Calculated properties

Within r²SCAN with HSE06 band edges, Bi_Ag in Bi₄AgF₁₃ (#82) (growth conditions most conducive to defect formation) (remark: further charges may be stable) is found to have a charge-state +2 formation energy (EF at the VB maximum) of -3.67 eV and a charge-state +1 formation energy (EF at the VB maximum) of -0.31 eV.
Within r²SCAN+rVV10 with HSE06 band edges, Cl_O in AuSeO₃Cl (#2) (chemical potentials from equilibrium with the compound's decomposition products, position 2i, (x, y, z) = (0.34, 0.65, 0.05)) (remark: further charges may be stable) is found to have a charge-state +1 formation energy (EF at the VB maximum) of -0.53 eV and a charge-state -1 formation energy (EF at the VB maximum) of 4.80 eV.